{"compound": "amorphous SiO2 with a surface OH density of 4.1 nm⁻²", "system": "C atom (in C6H16NSi; bonded to 2 H, N and C; one of 2 alike) of the adsorbed product of the step O-H* + SiMe3(NEt2) → O-SiMe2(NEt2)* + CH4, θ = 0.69 nm⁻²", "method": "HSE06 ΔSCF on r2SCAN+rVV10 geometries", "remark": "its lab check passed, but had no case like this; one small patch, and a learned potential made the glass; the surface is metastable, as it has a lower form; the product may have lower forms", "C 1s BE (vs. E_vac of the adsorbate-free surface, one-point calibration to experiment) [eV]": 291.11}